Calculated properties

r2SCAN with half a core hole run on amorphous In-Zn oxide (In:Zn = 1:2), O atom (neighbours Zn at 1.93 Å (which has 4 O), Zn at 1.97 Å (4 O), Zn at 1.97 Å (4 O), In at 2.20 Å (5 O); 2.74 Å from the defect) at an O vacancy (charge 0; the missing O was bonded to 2 In and 2 Zn; nearest metals Zn at 1.7 Å, In at 2.1 Å, In at 2.1 Å, Zn at 2.7 Å and Zn at 3.3 Å), 1 eV broadening, energy scale calibrated to ZnO's measured peak (remark: not checked against measurements; a learned potential made the glass; it may ionize in a larger cell) finished: σ_peak (O K-edge absorption, 1st of 3 peaks) = 1.01 Mb, σ_abs at O K-edge peak 2 of 3 = 0.47 Mb, O K-edge XANES peak cross-section (peak 3 of 3) = 0.46 Mb
LAK with a full core hole on r2SCAN geometries run on amorphous phase of In-Ga-Zn-O with 3:1:1 cation stoichiometry, O atom (neighbours Zn at 1.88 Å (which has 4 O), Zn at 1.97 Å (4 O), In at 2.09 Å (5 O)), sample 6, generated by quenching, no defect introduced, smeared by 1 eV, energy axis anchored to the peak position measured for ZnO (remark: not checked against measurements; a learned potential made the glass) finished: σ_peak (O K-edge absorption, 1st of 3 peaks) = 0.65 Mb, σ_abs at O K-edge peak 2 of 3 = 0.86 Mb, O K-edge XANES peak cross-section (peak 3 of 3) = 0.61 Mb
r2SCAN with a full core hole run on amorphous indium gallium oxide with an atomic In:Ga ratio of 1:2, O atom (neighbours Ga at 2.02 Å (which has 5 O), In at 2.07 Å (5 O), In at 2.11 Å (5 O), Ga at 2.20 Å (5 O); 2.73 Å from the defect) at an O vacancy (charge 0; the missing O was bonded to 2 In and 2 Ga; nearest metals Ga at 1.5 Å, In at 1.9 Å, In at 2.3 Å, Ga at 2.5 Å and Ga at 3.4 Å), spectral broadening 1 eV, measured ZnO peak used as the energy calibration standard (remark: not checked against measurements; a learned potential made the glass) finished: σ_peak (O K-edge absorption, 1st of 4 peaks) = 0.89 Mb, σ_abs at O K-edge peak 2 of 4 = 0.77 Mb, O K-edge XANES peak cross-section (peak 3 of 4) = 0.86 Mb, absolute height of the 4th of 4 oxygen K-edge XAS peaks = 0.47 Mb
r2SCAN with half a core hole run on amorphous In-Ga oxide (In:Ga = 2:1), O atom (of a hydroxyl; neighbours Ga at 1.98 Å (which has 5 O), Ga at 2.10 Å (5 O), In at 2.14 Å (6 O); H at 1.005 Å; 1.01 Å from the defect) at interstitial H (charge +1; as a hydroxyl; nearest metals Ga at 2.5 Å, Ga at 2.6 Å, In at 2.7 Å, In at 2.8 Å and In at 2.9 Å), 1 eV broadening, energy scale calibrated to ZnO's measured peak (remark: not checked against measurements; a learned potential made the glass) finished: σ_peak (O K-edge absorption, 1st of 3 peaks) = 0.81 Mb, σ_abs at O K-edge peak 2 of 3 = 1.05 Mb, O K-edge XANES peak cross-section (peak 3 of 3) = 1.48 Mb
r2SCAN with a full core hole run on amorphous In-Zn oxide (In:Zn = 2:1), O atom (neighbours Zn at 1.96 Å (which has 4 O), Zn at 2.00 Å (5 O), In at 2.14 Å (4 O), In at 2.42 Å (6 O)), defect-free, quenched sample 7, 1 eV broadening, energy scale calibrated to ZnO's measured peak (remark: not checked against measurements; a learned potential made the glass) finished: σ_peak (O K-edge absorption, 1st of 2 peaks) = 0.95 Mb, σ_abs at O K-edge peak 2 of 2 = 0.60 Mb
LAK with a full core hole on r2SCAN geometries run on amorphous phase of In-Ga-Zn-O with 1:2:1 cation stoichiometry, O atom (neighbours Ga at 1.85 Å (which has 4 O), Ga at 1.95 Å (4 O), Ga at 1.97 Å (4 O); 2.09 Å from the defect) at an O vacancy (charge +2; the missing O was bonded to 2 Ga and 1 Zn; nearest metals Ga at 1.9 Å, Zn at 2.3 Å, Ga at 2.6 Å, Zn at 3.2 Å and Zn at 3.2 Å), spectral broadening 1 eV, measured ZnO peak used as the energy calibration standard (remark: not checked against measurements; a learned potential made the glass) finished: σ_peak (O K-edge absorption, 1st of 3 peaks) = 1.14 Mb, σ_abs at O K-edge peak 2 of 3 = 0.79 Mb, O K-edge XANES peak cross-section (peak 3 of 3) = 0.58 Mb
LAK with a full core hole on r2SCAN geometries run on amorphous phase of In-Ga-Zn-O with 3:1:2 cation stoichiometry, O atom (neighbours Ga at 1.99 Å (which has 5 O), Ga at 2.02 Å (5 O), Zn at 2.12 Å (4 O), In at 2.25 Å (6 O)), sample 7, generated by quenching, no defect introduced, smeared by 1 eV, energy axis anchored to the peak position measured for ZnO (remark: not checked against measurements; a learned potential made the glass) finished: σ_peak (O K-edge absorption, 1st of 3 peaks) = 1.09 Mb, σ_abs at O K-edge peak 2 of 3 = 0.62 Mb, O K-edge XANES peak cross-section (peak 3 of 3) = 0.49 Mb
LAK with a full core hole on r2SCAN geometries run on amorphous Ga2O3, O atom (neighbours Ga at 1.82 Å (which has 4 O), Ga at 1.94 Å (5 O), Ga at 1.98 Å (6 O); 2.28 Å from the defect) at an O vacancy (charge +2; the missing O was bonded to 3 Ga; nearest metals Ga at 2.1 Å, Ga at 2.1 Å, Ga at 2.2 Å, Ga at 3.1 Å and Ga at 3.1 Å), 1 eV broadening, energy scale calibrated to ZnO's measured peak (remark: not checked against measurements; a learned potential made the glass) finished: σ_peak (O K-edge absorption, 1st of 4 peaks) = 1.03 Mb, σ_abs at O K-edge peak 2 of 4 = 0.82 Mb, O K-edge XANES peak cross-section (peak 3 of 4) = 0.86 Mb, absolute height of the 4th of 4 oxygen K-edge XAS peaks = 0.67 Mb
r2SCAN with half a core hole run on amorphous gallium zinc oxide with an atomic Ga:Zn ratio of 5:1, O atom (neighbours Ga at 1.81 Å (which has 4 O), Ga at 1.90 Å (3 O), Zn at 1.96 Å (4 O); 3.1 Å from the defect) at an O vacancy (charge 0; the missing O was bonded to 3 Ga; nearest metals Ga at 1.5 Å, Ga at 1.5 Å, Ga at 2.4 Å, Ga at 2.9 Å and Ga at 3.3 Å), spectral broadening 1 eV, measured ZnO peak used as the energy calibration standard (remark: not checked against measurements; a learned potential made the glass) finished: σ_peak (O K-edge absorption, 1st of 3 peaks) = 1.02 Mb, σ_abs at O K-edge peak 2 of 3 = 1.05 Mb, O K-edge XANES peak cross-section (peak 3 of 3) = 0.41 Mb
r2SCAN with half a core hole run on amorphous gallium zinc oxide with an atomic Ga:Zn ratio of 2:1, O atom (neighbours Ga at 1.84 Å (which has 4 O), Ga at 1.87 Å (4 O), Ga at 1.88 Å (4 O)), sample 1, generated by quenching, no defect introduced, smeared by 1 eV, energy axis anchored to the peak position measured for ZnO (remark: not checked against measurements; a learned potential made the glass) finished: σ_peak (O K-edge absorption, 1st of 3 peaks) = 1.14 Mb, σ_abs at O K-edge peak 2 of 3 = 1.51 Mb, O K-edge XANES peak cross-section (peak 3 of 3) = 0.54 Mb
LAK with a full core hole on r2SCAN geometries run on amorphous gallium zinc oxide with an atomic Ga:Zn ratio of 1:5, O atom (neighbours Ga at 1.84 Å (which has 4 O), Zn at 1.88 Å (4 O), Zn at 1.91 Å (4 O)), sample 4, generated by quenching, no defect introduced, smeared by 1 eV, energy axis anchored to the peak position measured for ZnO (remark: not checked against measurements; a learned potential made the glass) finished: σ_abs at the only O K-edge peak = 1.14 Mb
LAK with a full core hole on r2SCAN geometries run on amorphous phase of In-Ga-Zn-O with 1:4:1 cation stoichiometry, O atom (neighbours Ga at 1.87 Å (which has 4 O), Zn at 1.93 Å (4 O), In at 2.23 Å (6 O); 1.43 Å from the defect) at an O vacancy (charge +2; the missing O was bonded to 2 Ga and 1 Zn; nearest metals Zn at 2.0 Å, Ga at 2.3 Å, Ga at 2.6 Å, In at 3.0 Å and Ga at 3.7 Å), spectral broadening 1 eV, measured ZnO peak used as the energy calibration standard (remark: not checked against measurements; a learned potential made the glass; includes a lasting rearrangement of the glass) finished: σ_peak (O K-edge absorption, 1st of 3 peaks) = 1.19 Mb, σ_abs at O K-edge peak 2 of 3 = 0.78 Mb, O K-edge XANES peak cross-section (peak 3 of 3) = 0.37 Mb